Simulation summary

| Formula | Symmetry | Theory | Heat of formation [eV atom⁻¹] |
|---|---|---|---|
| SrFe2(P2O7)2 | P-1 | r²SCAN+U | -2.5 |